formula; system; theory; remark; Ag 3d core-level shift with respect to Ag_Zn in the -1 charge state [eV]
wurtzite ZnO; Ag(Zn)–H(i) center, charge 0, atom: Ag with 1 H at 1.96 Å, 3 O at 2.18 to 2.20 Å and 2 Zn at 2.82 Å, part of the defect; HSE06 ΔSCF on r2SCAN geometries; such values missed their lab check, which had only other elements; 1.54